{"formula": "Y3TlZnP4", "sg": "P-43m, cubic", "xc": "r²SCAN", "elastic constant C44 [GPa]": 6.00}
{"formula": "InBi", "sg": "P4/nmm, tetragonal", "xc": "MACE-MPA-0 (machine-learned potential)", "elastic constant C44 [GPa]": 19.70, "Poisson's ratio (Hill average)": 0.282, "longitudinal speed of sound in a polycrystal [km/s]": 2.066, "transverse speed of sound in a polycrystal [km/s]": 1.139, "elastic Debye temperature [K]": 119.3, "measured": "Debye temperature 140 K (B10 tetragonal, calorimetric, low-temperature limit)"}
{"formula": "Co6PdGaN2", "sg": "P4/mmm, tetragonal", "xc": "MACE-MPA-0 (machine-learned potential)", "elastic constant C44 [GPa]": 61.25}
{"formula": "NbSiC2", "sg": "R3m, rhombohedral", "xc": "PET-OMat-S (machine-learned potential)", "elastic constant C44 [GPa]": 48.82, "Poisson's ratio (Hill average)": 0.313, "longitudinal speed of sound in a polycrystal [km/s]": 7.745, "transverse speed of sound in a polycrystal [km/s]": 4.040, "elastic Debye temperature [K]": 580.3}
{"formula": "Al", "sg": "Fm-3m", "xc": "GGA-PBE", "elastic constant C44 [GPa]": 36.05, "Poisson's ratio (Hill average)": 0.319, "longitudinal speed of sound in a polycrystal [km/s]": 6.688, "transverse speed of sound in a polycrystal [km/s]": 3.450, "elastic Debye temperature [K]": 452.0, "measured": "C44 28.2 GPa (300 K), Poisson's ratio 0.34 (bulk), longitudinal speed of sound 6420 m/s, or 6.42 km/s (298 K, rolled), transverse speed of sound 3111 m/s (isotropic, derived from tabulated elastic moduli), Debye temperature 394 K (fcc)"}
{"formula": "OsTcO6", "sg": "P4/mmm, tetragonal", "xc": "PET-OMat-S (machine-learned potential)", "elastic constant C44 [GPa]": 69.29}
{"formula": "ZnSnAs2", "sg": "I-42d, tetragonal", "case": "on the lattice of ZnGeAs2", "xc": "PET-OMat-S (machine-learned potential)", "elastic constant C44 [GPa]": 39.50, "Poisson's ratio (Hill average)": 0.356, "longitudinal speed of sound in a polycrystal [km/s]": 4.590, "transverse speed of sound in a polycrystal [km/s]": 2.173, "elastic Debye temperature [K]": 253.9, "measured": "unstrained ZnSnAs2 (I-42d): transverse speed of sound 2.49 km/s, Debye temperature 271 K (from data near 4 K, thermal conductivity)"}
{"formula": "AuGaSTe", "sg": "R3m, rhombohedral", "xc": "PET-OMAD-S (machine-learned potential)", "elastic constant C44 [GPa]": 7.90}
{"formula": "Y2Sc3N5", "sg": "R-3m, rhombohedral", "xc": "PET-OMat-S+D3(BJ) (machine-learned potential)", "elastic constant C44 [GPa]": 141.6, "Poisson's ratio (Hill average)": 0.196, "longitudinal speed of sound in a polycrystal [km/s]": 8.487, "transverse speed of sound in a polycrystal [km/s]": 5.221, "elastic Debye temperature [K]": 739.8}
{"formula": "Pt2Ni2GeSi3", "sg": "P4mm, tetragonal", "xc": "PET-OMat-S (machine-learned potential)", "elastic constant C44 [GPa]": 68.90}
{"formula": "Fe2CoNi", "sg": "P4/mmm, tetragonal", "xc": "MACE-MPA-0 (machine-learned potential)", "elastic constant C44 [GPa]": 126.3, "Poisson's ratio (Hill average)": 0.351}
{"formula": "fluorite-type LaH2", "sg": "Fm-3m", "xc": "r²SCAN", "elastic constant C44 [GPa]": 51.45, "Poisson's ratio (Hill average)": 0.259, "longitudinal speed of sound in a polycrystal [km/s]": 4.694, "transverse speed of sound in a polycrystal [km/s]": 2.678, "elastic Debye temperature [K]": 358.1, "measured": "Debye temperature 243 K"}